When Te2Se [No. 186] is calculated with r²SCAN shifted to the HSE06 gap + SOC, the calculated onset above band gap is 0.17 eV, the onset of direct absorption at 10 per μm is 0.94 eV, the direct absorption at 589 nm is 90 per μm and the efficiency of an ideal solar cell 0.5 μm thick by direct absorption is 13.1 %. When CdCu2I3Br [No. 8] is calculated with r²SCAN+rVV10 shifted to the HSE06 gap, the calculated onset above band gap is 0.06 eV, the onset of direct absorption at 10 per μm is 3.56 eV, the direct absorption at 589 nm is 0.00 per μm and the efficiency of an ideal solar cell 0.5 μm thick by direct absorption is 12.9 %. When RhNaKCl6 [No. 149] is calculated with r²SCAN+rVV10 shifted to the HSE06 gap, the calculated onset above band gap is 0.21 eV, the onset of direct absorption at 10 per μm is 1.53 eV, the direct absorption at 589 nm is 6.9 per μm and the efficiency of an ideal solar cell 0.5 μm thick by direct absorption is 25.2 %. We ran r²SCAN shifted to the HSE06 gap on SnPuCuS3 [No. 11] and found that its calculated onset above band gap is 0.11 eV, its onset of direct absorption at 10 per μm is 2.15 eV, its direct absorption at 589 nm is 8.2 per μm and its efficiency of an ideal solar cell 0.5 μm thick by direct absorption is 25.4 %. When UCs2Se3 [No. 63] is calculated with r²SCAN+rVV10 shifted to the HSE06 gap, the calculated onset above band gap is 0.33 eV, the onset of direct absorption at 10 per μm is 3.72 eV, the direct absorption at 589 nm is 0.00 per μm and the efficiency of an ideal solar cell 0.5 μm thick by direct absorption is 2.8 %. When wurtzite zinc(II) oxide is calculated with r²SCAN shifted to the HSE06 gap, the calculated onset above band gap is 0.01 eV, the onset of direct absorption at 10 per μm is 3.20 eV, the direct absorption at 589 nm is 0.00 per μm and the efficiency of an ideal solar cell 0.5 μm thick by direct absorption is 11.5 %. When MgNiFe4O8 [C2/m] is calculated with r²SCAN+U shifted to the HSE06 gap, the calculated onset above band gap is 0.72 eV, the onset of direct absorption at 10 per μm is 3.70 eV, the direct absorption at 589 nm is 0.00 per μm and the efficiency of an ideal solar cell 0.5 μm thick by direct absorption is 1.9 %. When PuFeY2O8 [No. 65] is calculated with r²SCAN+U shifted to the HSE06 gap, the calculated onset above band gap is 0.00 eV, the onset of direct absorption at 10 per μm is 2.75 eV, the direct absorption at 589 nm is 0.00 per μm and the efficiency of an ideal solar cell 0.5 μm thick by direct absorption is 8.4 %. When BeMgTe2 [No. 115] is calculated with r²SCAN shifted to the HSE06 gap + SOC, the calculated onset above band gap is 0.47 eV, the onset of direct absorption at 10 per μm is 4.14 eV, the direct absorption at 589 nm is 0.00 per μm and the efficiency of an ideal solar cell 0.5 μm thick by direct absorption is 3.7 %. We ran r²SCAN+rVV10 shifted to the HSE06 gap on RbSbTe2 [No. 166] and found that its calculated onset above band gap is 0.46 eV, its onset of direct absorption at 10 per μm is 1.88 eV, its direct absorption at 589 nm is 18 per μm and its efficiency of an ideal solar cell 0.5 μm thick by direct absorption is 19.4 %. We ran r²SCAN+rVV10 shifted to the HSE06 gap on NpCe3Rb3S8 [No. 166] and found that its calculated onset above band gap is 0.00 eV, its onset of direct absorption at 10 per μm is 2.44 eV, its direct absorption at 589 nm is 0.00 per μm and its efficiency of an ideal solar cell 0.5 μm thick by direct absorption is 10.9 %. We ran r²SCAN shifted to the HSE06 gap on BeP [No. 12] and found that its calculated onset above band gap is 1.54 eV, its onset of direct absorption at 10 per μm is 2.59 eV, its direct absorption at 589 nm is 0.00 per μm and its efficiency of an ideal solar cell 0.5 μm thick by direct absorption is 3.5 %.